DFT results

HSE06 predicts that Ca substituting for Sr (Ca_Sr) in LiSrBi (Pnma, orthorhombic) (substituted fraction x = 1/8) has a substitutional energy of 0.2 eV.

GAM gives ordered In0.25Al0.75As0.75Sb0.25 (P3m1, trigonal) a m_e* of 0.08 m_e.

r2SCAN gives Si2CGe (Pmc2_1, orthorhombic) an a-axis length of 3.454 Å, a unit cell dimension b of 6.091 Å and a c-axis lattice parameter of 11.43 Å.

PBEsol predicts that the neutral Ti vacancy (V_Ti) in Ti3Cu4Si2 (P-62m, hexagonal) (27-atom cell, chemical potentials of the pure elements) has an E_f of 3.2 eV.

PBEsol gives a neutral Mo vacancy (next to 2 C and 1 N) in Mo2Ru2CN (Pm) (36-atom cell, from the pure elements) (remark: doubtful: it relaxed to a cell whose proportions differ from the given one's by over 8%) an E_f of 2.7 eV.

PBEsol+DMFT gives YNi4Sb2 (P4_2/mnm, tetragonal) a largest paramagnetic-state d-shell local moment at long times of 0.113 Bohr magnetons, a largest instantaneous d-electron local moment of 0.982 Bohr magnetons and an effective mass enhancement of 1.519.

r2SCAN+rVV10 predicts that the (10-10) Sc2Co3Ga surface (P6_3/mmc, hexagonal) (film thickness 4.3 Å) has a work function φ of 3.5 eV.

LDA gives Pt substituting for Ni (Pt_Ni) (site 3 of 4) in PdNi7 (P4/mmm, tetragonal) (Pt doping level: 14.3%) a N(E) within ~0.4 eV of E_F of 1.528 states/eV per atom, a spin polarization around the Fermi energy of -54.26 %, a total magnetic moment per cell of 4.378 Bohr magnetons and a max. atomic spin moment m_s of 0.730 Bohr magnetons.

PBEsol gives Ni substituting for B (Ni_B) in zincblende boron nitride (substituted fraction x = 1/27) a total magnetic moment per cell of 3 Bohr magnetons and a max. atomic spin moment m_s of 1.402 Bohr magnetons.

HSE06 gives the (1 0 0) CaNi2Ga2 surface (P4/nmm, tetragonal) (film thickness 8.2 Å) (remark: doubtful: it includes the strain energy of another functional's geometry) an E_surf of 1.2 J/m2.

PBEsol gives the neutral Ru vacancy (V_Ru) (site 2 of 2) in Ti6Ru7Al16 (Fm-3m, cubic) (29-atom cell, chemical potentials of the pure elements) an E_f of 2.0 eV.

r2SCAN+D3(BJ)-ATM predicts that ScCu2Si (Cmcm, orthorhombic) (remark: doubtful: it includes the strain energy of another functional's geometry) has a heat of formation of -0.5 eV per atom.

HSE06 gives WMoCr (P3m1) a N(E) within ~0.4 eV of E_F of 0.336 states/eV per atom.

LDA gives ZrTi2C3 (I4/mmm, tetragonal) a N(E) within ~0.2 eV of E_F of 0.147 states/eV per atom.

HSE06 predicts that the (110) surface of InGaSb2 (I-42d) (8.9 Å film) has a nearest-neighbor distance averaged over all atoms of 2.696 Å, a film thickness measured between the outermost atomic centers of 7.514 Å and a shortest interatomic distance of 2.635 Å.

r2SCAN predicts that Li substituting for Hg (Li_Hg) in zincblende mercuric selenide (F-43m, cubic) (Li doping level: 12.5%) has an a-axis length of 6.115 Å, an average distance from the impurity site to the 4 nearest atoms of 2.529 Å and a change in average atomic volume of -3.712 %.

PBEsol predicts that Ag substituting for Rh (Ag_Rh) in Rh6B2Sn3Bi2 (P-62m, hexagonal) (substituted fraction x = 1/12) has a substitutional energy of 1.7 eV.

PET-MAD-S 1.6 (machine-learned potential) gives FrNa2Bi (Pmmn) a shear modulus (VRH average) of 7.85 GPa, an isotropic Young's modulus in the Voigt–Reuss–Hill (VRH) scheme of 19.10 GPa, a Poisson's ratio from the Hill-averaged bulk and shear moduli of 0.216, a polycrystalline longitudinal sound velocity of 2.126 km s⁻¹, an aggregate shear-wave velocity V_S of 1.280 km s⁻¹ and a Debye characteristic temperature from elastic data of 121.8 K.

r2SCAN predicts that Bi substituting for Te (Bi_Te) in Au3NbTe4 (P-43m, cubic) (substituted fraction x = 1/16) (remark: doubtful) has a substitutional energy of 1.2 eV.

v2-sregTM predicts that Sr2Pd2Au2As2BiSb (Imma, orthorhombic) has a N(E) within ~0.4 eV of E_F of 0.428 states/eV per atom.

PBEsol predicts that inverse Heusler Mn2CoGe (remark: doubtful) has a heat of formation of -0.2 eV per atom.

r2SCAN+SOC predicts that W substituting for Sc (W_Sc) in Sc3RuGa3Ge2 (P31m, trigonal) (substituted fraction x = 1/9) has a N(E) within ~0.4 eV of E_F of 0.302 states/eV per atom.

PBEsol predicts that the (0 1 0) TaVGe surface (Pnma, orthorhombic) (film thickness 3.4 Å) has an E_surf of 2.6 J/m2.

LDA gives La substituting for Sc (site 1 of 2) in Sc3Te4 (Cmmm) (1 in 12) (remark: doubtful: it includes the strain energy of another functional's geometry) a substitutional energy of 0.0 eV.